* GaN(10-10) with F singly capping each top Ga and H singly capping each top N, after replacing 1.0 N per nm² with 3 F each, 0.99 nm² cell: rev-vdW-DF2//r2SCAN+rVV10 (remark: a rebuilt layer, which a real surface needn't reach) change in the vacuum level from the unmodified surface, with potentials aligned deep in the slab 0.33 eV
* a rearranged form of bare β-Si3N4(0001), after adsorbing 5.3 Cl per nm², 1.50 nm² cell: RPBE//r2SCAN+rVV10 (remark: a rebuilt layer, which a real surface needn't reach) change in the vacuum level from the unmodified surface, with potentials aligned deep in the slab 0.47 eV
* I adsorbed on clean Si(111)-2×2 (adatom and rest-atom structure), 2.6 atoms/nm², 1.53 nm² cell: RPBE//r2SCAN+rVV10 (remark: a rebuilt layer, which a real surface needn't reach; r2SCAN+rVV10 missed its lab check on level shifts) change in the vacuum level from the unmodified surface, with potentials aligned deep in the slab 0.17 eV
* initially clean Ge(100)-p(2×2) with buckled dimers after adsorption of 1.6 S atoms per nm², 1.28 nm² cell: rev-vdW-DF2//r2SCAN+rVV10 (remark: a rebuilt layer, which a real surface needn't reach; r2SCAN+rVV10 missed its lab check on level shifts) change in the vacuum level from the unmodified surface, with potentials aligned deep in the slab 0.09 eV